Simulation summary

Ag3Al4 (No. 146), neutral Ag_Al (site 1 of 2), Al-rich limit, 28-atom supercell / HSE (remark: doubtful: it includes the strain energy of another functional's geometry) / formation energy E_f: -0.14 eV